Computed values

| Formula | Symmetry | Case | Functional | Result |
|---|---|---|---|---|
| CoSeS | P213 | - | PBEsol+DMFT | largest lasting moment of a d shell in the paramagnet 0.524 μB; largest instantaneous moment of a d shell 1.444 μB; mass enhancement of the quasiparticles 1.868 |
| D019 Co3Ti | - | - | PBEsol+DMFT | largest lasting moment of a d shell in the paramagnet 0.299 μB; largest instantaneous moment of a d shell 1.619 μB; mass enhancement of the quasiparticles 1.488 |
| CaO8Ti4 | R-3m | nitrogen on the oxygen site (N_O) (site 2 of 2), doped with 12.5% nitrogen | PBEsol+DMFT | largest lasting moment of a d shell in the paramagnet 0.211 μB; largest instantaneous moment of a d shell 1.237 μB |
| CoGaMnRu | F-43m | neutral cobalt-on-manganese antisite defect (Co_Mn), 32 atoms/cell | PBEsol+DMFT | largest lasting moment of a d shell in the paramagnet 3.199 μB; largest instantaneous moment of a d shell 3.442 μB |
| FePrSi | P4/nmm | - | PBEsol+DMFT | largest lasting moment of a d shell in the paramagnet 0.285 μB; largest instantaneous moment of a d shell 1.719 μB; mass enhancement of the quasiparticles 1.267 |
| CaO4Ru | I41/amd | - | PBEsol+DMFT | largest lasting moment of a d shell in the paramagnet 1.237 μB; largest instantaneous moment of a d shell 1.930 μB |
| B4CrTa | P6/mmm | copper on the chromium site (Cu_Cr), sublattice concentration 1/4 | PBEsol+DMFT | largest lasting moment of a d shell in the paramagnet 0.907 μB; largest instantaneous moment of a d shell 2.087 μB |
| Mo2Ni3Pt4 | C2/m | - | PBEsol+DMFT | largest lasting moment of a d shell in the paramagnet 0.128 μB; largest instantaneous moment of a d shell 1.802 μB; mass enhancement of the quasiparticles 1.269 |
| copper(II) aluminate spinel | - | beryllium on the copper site (Be_Cu), sublattice concentration 1/4 | PBEsol+DMFT | largest lasting moment of a d shell in the paramagnet 0.955 μB; largest instantaneous moment of a d shell 0.979 μB |
| CoNi12Rh3 | P4/mmm | - | PBEsol+DMFT | largest lasting moment of a d shell in the paramagnet 1.509 μB; largest instantaneous moment of a d shell 1.838 μB |
| WCu6Ni | P4/mmm | - | PBEsol+DMFT | largest lasting moment of a d shell in the paramagnet 0.122 μB; largest instantaneous moment of a d shell 0.961 μB; mass enhancement of the quasiparticles 1.073 |
| divanadium phosphide | Pnma | - | PBEsol+DMFT | largest lasting moment of a d shell in the paramagnet 0.212 μB; largest instantaneous moment of a d shell 1.868 μB |
| Nb3Te4 | P63/m | S substituting for Te (6-fold site), 1 in 16 | PBEsol+DMFT | largest lasting moment of a d shell in the paramagnet 0.119 μB; largest instantaneous moment of a d shell 1.738 μB |
| GaPtV | I4mm | (110) slab, 3.9 Å thin film | PBEsol+DMFT | largest lasting moment of a d shell in the paramagnet 1.082 μB; largest instantaneous moment of a d shell 2.207 μB; mass enhancement of the quasiparticles 1.951 |
| IrNiSr | Imma | - | PBEsol+DMFT | largest lasting moment of a d shell in the paramagnet 0.174 μB; largest instantaneous moment of a d shell 0.983 μB |
| CoNiPdPt | I-4m2 | (100) slab, 5.6 Å thin film | PBEsol+DMFT | largest lasting moment of a d shell in the paramagnet 1.879 μB; largest instantaneous moment of a d shell 2.008 μB |
| Al4RhSi2Sr | P4/mmm | - | PBEsol+DMFT | largest lasting moment of a d shell in the paramagnet 0.021 μB; largest instantaneous moment of a d shell 1.071 μB |
| LaMgRhSi2 | I-4m2 | (100) slab, 4.1 Å thin film | PBEsol+DMFT | largest lasting moment of a d shell in the paramagnet 0.053 μB; largest instantaneous moment of a d shell 1.110 μB; mass enhancement of the quasiparticles 1.025 |
| NiBi4 | P4/nbm | - | PBEsol+DMFT | largest lasting moment of a d shell in the paramagnet 0.045 μB; largest instantaneous moment of a d shell 0.981 μB; mass enhancement of the quasiparticles 1.104 |
| AlCo2Si | Fm-3m | neutral cobalt-on-aluminum antisite defect (Co_Al), 32 atoms/cell | PBEsol+DMFT | largest lasting moment of a d shell in the paramagnet 1.198 μB; largest instantaneous moment of a d shell 1.672 μB |
| Ti2Sn | - | (10-10) film, about 8 Å thick, with Ga for the outermost Sn | PBEsol+DMFT | largest lasting moment of a d shell in the paramagnet 0.507 μB; largest instantaneous moment of a d shell 1.756 μB; mass enhancement of the quasiparticles 1.359 |
| Br6Mg2Ni | C2/m | 2D sheet, 1-layer | PBEsol+DMFT | largest lasting moment of a d shell in the paramagnet 1.884 μB; largest instantaneous moment of a d shell 1.916 μB |
| cubic perovskite TlMnCl3 | Pm-3m | O substituting for Cl, 1 in 18 | PBEsol+DMFT | largest lasting moment of a d shell in the paramagnet 4.852 μB; largest instantaneous moment of a d shell 4.866 μB |
| As2MnNiSr | I-4m2 | - | PBEsol+DMFT | largest lasting moment of a d shell in the paramagnet 2.995 μB; largest instantaneous moment of a d shell 3.305 μB |
| Ca4Rh2Zn3 | C2/m | - | PBEsol+DMFT | largest lasting moment of a d shell in the paramagnet 0.021 μB; largest instantaneous moment of a d shell 0.915 μB; mass enhancement of the quasiparticles 1.015 |
| CoMnPtZn | F-43m | gold on the cobalt site (Au_Co), sublattice concentration 1/8 | PBEsol+DMFT | largest lasting moment of a d shell in the paramagnet 3.697 μB; largest instantaneous moment of a d shell 3.825 μB |
| Sn2V | P6422 | (0001) slab, 4.9 Å thin film | PBEsol+DMFT | largest lasting moment of a d shell in the paramagnet 3.181 μB; largest instantaneous moment of a d shell 3.424 μB |
| Hf3NiSb2Zr3 | P31m | neutral missing antimony atom (v_Sb), 27 atoms/cell | PBEsol+DMFT | largest lasting moment of a d shell in the paramagnet 0.048 μB; largest instantaneous moment of a d shell 1.075 μB |
| Zr3CoAl3Sn2 | P-62m | - | PBEsol+DMFT | largest lasting moment of a d shell in the paramagnet 0.412 μB; largest instantaneous moment of a d shell 1.420 μB; mass enhancement of the quasiparticles 1.247 |
| diamond cubic elemental silicon | - | substitutional molybdenum impurity (Mo_Si), sublattice concentration 1/54 | PBEsol+DMFT | largest lasting moment of a d shell in the paramagnet 1.966 μB; largest instantaneous moment of a d shell 2.470 μB |
| Ni2O6SbSc | R3 | germanium on the nickel site (Ge_Ni) (site 2 of 2), sublattice concentration 1/8 | PBEsol+DMFT | largest lasting moment of a d shell in the paramagnet 1.891 μB; largest instantaneous moment of a d shell 1.925 μB |
| CrFeGeRu | R3m | - | PBEsol+DMFT | largest lasting moment of a d shell in the paramagnet 2.294 μB; largest instantaneous moment of a d shell 2.790 μB |